Q: What does WC give for HfCoSi2(100) surface (Cmcm, no. 63) (9.3-Å-thick slab)?
A: The mean density of states in a window of roughly ±0.2 eV centred on EF is 0.548 states/eV per atom.

Q: What does OFR2 give for HfNbIn(110) surface (I4mm, no. 107) (22.6-Å-thick slab)?
A: The mean density of states in a window of roughly ±0.2 eV centred on EF is 1.259 states/eV per atom.

Task: estimate the HSE result for Ta3V3Rh2(10-10) surface (R32, no. 155) (4.0-Å-thick slab).
Answer: mean density of states in a window of roughly ±0.2 eV centred on EF 0.520 states/eV per atom

Q: What does r²SCAN give for VPd(001) surface (P4/nmm, no. 129) (11.9-Å-thick slab) (remark: doubtful)?
A: The mean density of states in a window of roughly ±0.2 eV centred on EF is 1.226 states/eV per atom.

Q: What does r²SCAN+SOC give for the (100) surface of Zr4TaC4 (I4/m) (14.5 Å film)?
A: The mean density of states in a window of roughly ±0.2 eV centred on EF is 0.448 states/eV per atom.

Q: What does r²SCAN+rVV10 give for CoB (I41/amd)?
A: The mean density of states in a window of roughly ±0.2 eV centred on EF is 0.625 states/eV per atom.

Q: What does BEEF-vdW give for ScZrRuCo(110) surface (F-43m, no. 216) (4.5-Å-thick slab)?
A: The mean density of states in a window of roughly ±0.2 eV centred on EF is 0.795 states/eV per atom.

Q: What does r²SCAN give for RuPtNi2(110) surface (P4/mmm, no. 123) (11.2-Å-thick slab)?
A: The mean density of states in a window of roughly ±0.2 eV centred on EF is 1.188 states/eV per atom.

Q: What does GGA-PBEsol give for NiAgCu5 (R3m, no. 160)?
A: The mean density of states in a window of roughly ±0.2 eV centred on EF is 0.456 states/eV per atom, the near-EF spin polarization is -12.44 % and the largest on-site spin moment is 0.228 μ_B.

Task: estimate the MS1 result for MgSc2Fe(110) surface (P4/mmm, no. 123) (11.0-Å-thick slab).
Answer: mean density of states in a window of roughly ±0.2 eV centred on EF 0.891 states/eV per atom

Q: What does GGA-PBEsol give for CoCu3Al4(110) surface (P4/mmm, no. 123) (4.1-Å-thick slab)?
A: The mean density of states in a window of roughly ±0.2 eV centred on EF is 0.485 states/eV per atom and the largest on-site spin moment is 0.562 μ_B.

Task: estimate the WC result for the (010) surface of C54 TiGe2 (Fddd) (10.7 Å film).
Answer: mean density of states in a window of roughly ±0.2 eV centred on EF 0.523 states/eV per atom

Q: What does r²SCAN give for LaYNi2Ge4 (Amm2, no. 38)?
A: The mean density of states in a window of roughly ±0.2 eV centred on EF is 0.413 states/eV per atom.

Q: What does r²SCAN+D4 give for the (100) surface of Cu5Al2Si (I4/mmm) (9.4 Å film) (remark: doubtful)?
A: The mean density of states in a window of roughly ±0.2 eV centred on EF is 0.371 states/eV per atom.

Q: What does MS-PBEl give for Ba4AsP (P4/mmm)?
A: The mean density of states in a window of roughly ±0.2 eV centred on EF is 0.590 states/eV per atom.

Task: estimate the r²SCAN result for FeCo4Pt5(110) surface (Pmmm, no. 47) (8.6-Å-thick slab).
Answer: mean density of states in a window of roughly ±0.2 eV centred on EF 0.706 states/eV per atom, near-EF spin polarization -51.45 % and largest on-site spin moment 3.479 μ_B